First-principles data

HSE06 gives C on O's site next to Si on Hf's site in monoclinic HfO2 (P21/c) (charge -1, spin 1/2, on the O site with 4 Hf at a mean 2.20 Å, about C1 symmetry, nucleus: O with 3 Hf at 2.06 to 2.11 Å, 2.56 Å from the atom with the most spin) (remark: this charge is never the stable one) an isotropic ¹⁷O hyperfine coupling a of -33.4 MHz, an axial ¹⁷O hyperfine coupling b (A∥ = a + 2b) of -12.6 MHz, a quadrupole coupling eQVzz/h of ¹⁷O of 1.63 MHz, a field-gradient asymmetry η of 0.55, a net spin on the atom (in its Voronoi cell) of 0.079 electrons and a net s spin on the atom (in its PAW sphere) of 0.004 electrons.

binary-encounter-Bethe (BEB) theory on G0W0 levels//ωB97X-D3(BJ) gives gaseous SiI(NMe2)3 (name: tris(dimethylamino)iodosilane) (remark: not checked against measurements) an electron-impact ionization rate coefficient (Maxwellian electrons, kT = 2 eV) of 1.5e-15 m³/s, an electron-impact ionization rate coefficient (Maxwellian electrons, kT = 3 eV) of 9.7e-15 m³/s, an electron-impact ionization rate coefficient (Maxwellian electrons, kT = 5 eV) of 5.5e-14 m³/s and an electron-impact ionization rate coefficient (Maxwellian electrons, kT = 10 eV) of 2.6e-13 m³/s.